First-principles data

According to DFT-r2SCAN, GaFe6Ti (space group Cmmm, no. 65) has a Ga 4p orbital occupancy per atom of 2.9 and a mean energy of the filled gallium 4p states measured from the Fermi level of -3.75 eV.
According to DFT-r2SCAN, Ta2NiIr (space group P4/mmm) has a Ta 5d orbital occupancy per atom of 4.0, a mean energy of the filled tantalum 5d states measured from the Fermi level of -2.77 eV, a Ni 3d orbital occupancy per atom of 8.8, a mean energy of the filled nickel 3d states measured from the Fermi level of -2.16 eV, an Ir 5d orbital occupancy per atom of 7.9 and a mean energy of the filled iridium 5d states measured from the Fermi level of -3.64 eV.
At the r2SCAN+U level, Ni5Se6O16H2Cl4 (space group C2/c, no. 15) shows a Cl 3p orbital occupancy per atom of 5.6, a Cl 3p-band center vs. VBM (occupied states) of -1.53 eV, an O 2p orbital occupancy per atom of 4.9 and an O 2p-band center vs. VBM (occupied states) of -3.52 eV.
At the r2SCAN+rVV10 level, Ru4H3BC12O12 (space group Cm) shows a C 2p orbital occupancy per atom of 2.1, a C 2p-band center vs. VBM (occupied states) of -5.85 eV, an O 2p orbital occupancy per atom of 4.4 and an O 2p-band center vs. VBM (occupied states) of -6.05 eV.
At the DFT-r2SCAN level, RhNi2Mn3P3 (space group Amm2, no. 38) shows a Mn 3d orbital occupancy per atom of 5.6, a mean energy of the filled manganese 3d states measured from the Fermi level of -3.13 eV, a Ni 3d orbital occupancy per atom of 8.9, a mean energy of the filled nickel 3d states measured from the Fermi level of -2.62 eV, a Rh 4d orbital occupancy per atom of 8.3 and a mean energy of the filled rhodium 4d states measured from the Fermi level of -3.71 eV.
At the r2SCAN+rVV10 level, SnY3K3S8 (space group R-3m, no. 166) shows a K 3p orbital occupancy per atom of 6.0, a K 3p-band center vs. VBM (occupied states) of -12.66 eV, an Y 4d orbital occupancy per atom of 1.7, a Sn 5s orbital occupancy per atom of 1.2, a Sn 5s-band center vs. VBM (occupied states) of -7.16 eV and a Sn 5p orbital occupancy per atom of 1.9.
At the r2SCAN+U level, PuNiLaO6 (space group P-31c, no. 163) shows a Pu 6d orbital occupancy per atom of 1.6, a Pu 6d-band center vs. VBM (occupied states) of -3.87 eV, a Pu 5f orbital occupancy per atom of 4.7, a Pu 5f-band center vs. VBM (occupied states) of -2.18 eV, an O 2p orbital occupancy per atom of 4.6 and an O 2p-band center vs. VBM (occupied states) of -2.47 eV.
At the DFT-r2SCAN level, Pd2Sc2Ge3 (space group Cmcm, no. 63) shows a Sc 3d orbital occupancy per atom of 1.9, a mean energy of the filled scandium 3d states measured from the Fermi level of -2.12 eV, a Pd 4d orbital occupancy per atom of 9.3, a mean energy of the filled palladium 4d states measured from the Fermi level of -3.95 eV, a Ge 4s orbital occupancy per atom of 1.4 and a mean energy of the filled germanium 4s states measured from the Fermi level of -9.43 eV.
According to DFT-r2SCAN, Fe2PSe3 (space group Pm, no. 6) has a Fe 3d orbital occupancy per atom of 6.9, a mean energy of the filled iron 3d states measured from the Fermi level of -1.77 eV, a P 3p orbital occupancy per atom of 3.5, a mean energy of the filled phosphorus 3p states measured from the Fermi level of -3.73 eV, a Se 4p orbital occupancy per atom of 4.3 and a mean energy of the filled selenium 4p states measured from the Fermi level of -4.33 eV.
At the DFT-r2SCAN level, Zr2As (space group I4/mmm, no. 139) shows a Zr 4d orbital occupancy per atom of 3.2, a mean energy of the filled zirconium 4d states measured from the Fermi level of -2.11 eV, an As 4s orbital occupancy per atom of 1.5, a mean energy of the filled arsenic 4s states measured from the Fermi level of -12.00 eV, an As 4p orbital occupancy per atom of 3.7 and a mean energy of the filled arsenic 4p states measured from the Fermi level of -4.17 eV.
At the DFT-r2SCAN level, Cu4KAsS4 (space group P21, no. 4) shows a K 3p orbital occupancy per atom of 6.0, a K 3p-band center vs. VBM (occupied states) of -14.13 eV, a Cu 3d orbital occupancy per atom of 9.7, a Cu 3d-band center vs. VBM (occupied states) of -2.17 eV, an As 4s orbital occupancy per atom of 1.8 and an As 4s-band center vs. VBM (occupied states) of -11.19 eV.
According to r2SCAN+rVV10, ZnY2Te (space group Cmcm, no. 63) has a Te 5p orbital occupancy per atom of 4.5 and a mean energy of the filled tellurium 5p states measured from the Fermi level of -4.02 eV.
At the DFT-r2SCAN level, Y4Pt3Ga16 (space group P4/mmm) shows an Y 4d orbital occupancy per atom of 2.3, a mean energy of the filled yttrium 4d states measured from the Fermi level of -3.15 eV, a Pt 5d orbital occupancy per atom of 8.9, a mean energy of the filled platinum 5d states measured from the Fermi level of -4.56 eV, a Ga 4s orbital occupancy per atom of 1.1 and a mean energy of the filled gallium 4s states measured from the Fermi level of -6.99 eV.
At the r2SCAN+rVV10 level, SrSbAs (space group P21/m) shows a Sb 5s orbital occupancy per atom of 1.7, a mean energy of the filled antimony 5s states measured from the Fermi level of -9.67 eV, a Sb 5p orbital occupancy per atom of 3.3, an As 4s orbital occupancy per atom of 1.7, a mean energy of the filled arsenic 4s states measured from the Fermi level of -10.46 eV and an As 4p orbital occupancy per atom of 4.4.
According to DFT-r2SCAN, AlPd4Sc2Y (space group R-3m, no. 166) has an Al 3p orbital occupancy per atom of 2.4 and a mean energy of the filled aluminum 3p states measured from the Fermi level of -3.20 eV.
According to DFT-r2SCAN, ZnCu4Ni (space group C2/m, no. 12) has a Ni 3d orbital occupancy per atom of 9.0, a mean energy of the filled nickel 3d states measured from the Fermi level of -1.44 eV, a Cu 3d orbital occupancy per atom of 9.8, a mean energy of the filled copper 3d states measured from the Fermi level of -3.15 eV, a Zn 3d orbital occupancy per atom of 10 and a mean energy of the filled zinc 3d states measured from the Fermi level of -7.68 eV.